First-principles data

With GGA-PBEsol, we obtain for P substituting for C (next to 6 Zr) in Hf3Zr3C2N4 [P3m1] (1 in 6) a DOS within ~0.4 eV of EF of 0.271 states/eV per atom. Calculations on a neutral vacant Ca site (Va_Ca) (13-fold site) in AgPd2Ca3 [#123] (24-atom cell) with GGA-PBEsol yield a DOS within ~0.4 eV of EF of 0.392 states/eV per atom. With HSE, we obtain for Ti2RuAu [P4/mmm] a DOS within ~0.4 eV of EF of 0.686 states/eV per atom. With HSE, we obtain for O substituting for F in SrMoF6 [Fm-3m] (1 in 24) a DOS within ~0.4 eV of EF of 0.000 states/eV per atom, a total magnetization of the cell of 7 μ_B and a largest local magnetic moment (spin contribution) of 1.272 μ_B. With r²SCAN, we obtain for Ga at the Si position (Ga_Si) in Ni2USi2 [#69] (1 in 12) a DOS within ~0.4 eV of EF of 0.684 states/eV per atom, a degree of spin polarisation around EF of -0.27 %, a total magnetization of the cell of 0.205 μ_B and a largest local magnetic moment (spin contribution) of 2.197 μ_B. Calculations on MoZrSi [#62] with LDA yield a DOS within ~0.4 eV of EF of 0.489 states/eV per atom. With r²SCAN, we obtain for P at the N position (P_N) (site 3 of 5) in AlGa7N5As3 [#1] (1 in 10) a DOS within ~0.4 eV of EF of 0.067 states/eV per atom. Calculations on neutral Ga on the Sc site (Ga_Sc) in GaCuHfSc [#216] (32-atom cell) with HSE yield a DOS within ~0.4 eV of EF of 0.415 states/eV per atom, a degree of spin polarisation around EF of 1.41 %, a total magnetization of the cell of 6.188 μ_B and a largest local magnetic moment (spin contribution) of 0.529 μ_B.